DFT results

SOGGA run on NbSn2S6, freestanding sheet finished: vacuum work function = 6.01 eV